titanium monosilicide (TiSi) (Pnma, #62), vacancy-mediated Sb diffusion, Si-site substitution plus Si vacancy, b < c < a cell convention; r2SCAN; Bader atomic charge of antimony in the transition-state configuration: -1.17 e; Sb magnetic moment at the saddle point: 0.01 Bohr magnetons; saddle-point relaxation volume: 17.2 Å3; closest Sb-Si contact in the saddle-point configuration: 2.53 Å; closest Sb-Ti contact in the saddle-point configuration: 2.71 Å
Sb atom dissolved interstitially in amorphous Ru72B28, initially placed in the largest voids and relaxed, averaged over sites; r2SCAN (remark: a learned potential made the glass); electrons lost by Sb at the lowest-barrier hop's transition state (Bader analysis): 0.55 e; atoms-in-molecules (AIM) volume of Sb at the saddle of the easiest diffusion jump: 15.5 Å3; magnetic moment of Sb at the saddle point of the lowest-barrier hop: 0 Bohr magnetons; NN distance of Sb (saddle point, lowest-barrier hop): 2.47 Å
single Sb impurity atom in amorphous BN with sp² bonding, q = +1, average of the lowest-energy sites of the cells; r2SCAN (remark: the glass is a bond-switching model; the guest binds to a flaw of the glass in some cells); electrons lost by Sb according to Bader charge analysis: 1.10 e; net spin moment: 0.0 Bohr magnetons
substitutional antimony on an hafnium site in a-Hf41Si11N48, averaged over sites; r2SCAN (remark: a learned potential made the glass); electrons lost by Sb according to Bader charge analysis: 0.23 e; volume assigned to antimony by Bader partitioning of the charge density: 23.8 Å3; Sb magnetic moment: 0 Bohr magnetons; nearest-neighbor distance of Sb: 2.25 Å
α-cristobalite SiO2(101) with 4.9 Q³ silanols/nm², Sb atom (in C4H12N2Sb; bonded to 2 N, and to O of the surface) of the adsorbed product of the step O-H* + Sb(NMe2)3 → O-Sb(NMe2)2* + HNMe2, adsorbate coverage of 0.61 per nm²; r2SCAN on r2SCAN+rVV10 geometries (remark: the product may have lower forms; less sure, as electrons probably drifted into a level that the hole pulls down); q_Bader(Sb) with the core hole (hole charge included): 2.03 e; gain in QTAIM electron population of the adsorbate due to the core hole (exaggerates the charge transfer): 0.20